Within r2SCAN+rVV10, KNaSb2S4 (C2) is found to have a magnetic moment of 0.00 μB per atom. Within r2SCAN+rVV10, CsYO2 (P63/mmc) is found to have a magnetic moment of 0.00 μB per atom. Within DFT (r2SCAN), HgCdNb2O7 (Ima2) is found to have a magnetic moment of 0.00 μB per atom. Sc6Os6Ga16Al (Fm-3m) was studied in DFT (r2SCAN), where its magnetic moment equals 0.00 μB per atom. La4Ni3 (I-43d) was studied in DFT (PBEsol), where its magnetic moment equals 0.00 μB per atom. Within r2SCAN+rVV10, NaCa2MgCo3Si3 (P4/nmm) is found to have a magnetic moment of 0.00 μB per atom. CrCo4GeB2 (I4/mcm) was studied in DFT (r2SCAN), where its magnetic moment equals 0.00 μB per atom. Within DFT (r2SCAN), Ba6Sn5O16 (I4/mmm) is found to have a magnetic moment of 0.00 μB per atom. AgCuSe (Cmcm) was studied in DFT (r2SCAN), where its magnetic moment equals 0.00 μB per atom. KCoO2 (P6_3/mmc) was studied in DFT (r2SCAN), where its magnetic moment equals 0.00 μB per atom. Y13HfGe7Se7 (C2) was studied in hybrid DFT (HSE06), where its magnetic moment equals 0.00 μB per atom. Within r2SCAN+rVV10, NaHgZn2InTe5 (P2_12_12_1) is found to have a magnetic moment of 0.00 μB per atom. Within DFT (r2SCAN), CsTb3Cu8Ge8 (P4/mmm) (remark: 4f moments left out) is found to have a magnetic moment of 0.00 μB per atom. Within DFT (r2SCAN), Mg3Pt6Ga2Sb (I4/mmm) is found to have a magnetic moment of 0.00 μB per atom. Within r2SCAN+rVV10, TlSbO3 (P-31c) is found to have a magnetic moment of 0.00 μB per atom. RbCuSiS3 (C2/c) was studied in r2SCAN+rVV10, where its magnetic moment equals 0.00 μB per atom. Lu2TiTa2Si4 (P4_1) was studied in DFT (r2SCAN), where its magnetic moment equals 0.00 μB per atom. NiGa2 (Im-3m) was studied in DFT (r2SCAN), where its magnetic moment equals 0.00 μB per atom. CdGaON (Pca2_1) was studied in hybrid DFT (HSE06), where its magnetic moment equals 0.00 μB per atom. Within r2SCAN+U, MnVO4 (I41md) is found to have a magnetic moment of 0.67 μB per atom. LiMg3Ti7SiO16 (P1) was studied in r2SCAN+U, where its magnetic moment equals 0.00 μB per atom. Mg8Ni15CrO24 (Cmm2) was studied in r2SCAN+U (remark: the magnetic order is undecided), where its magnetic moment equals 0.04 μB per atom. Within r2SCAN+rVV10, Ba2La2O5 (P-3m1) is found to have a magnetic moment of 0.00 μB per atom. CaAgSF (Pccm) was studied in DFT (r2SCAN), where its magnetic moment equals 0.00 μB per atom.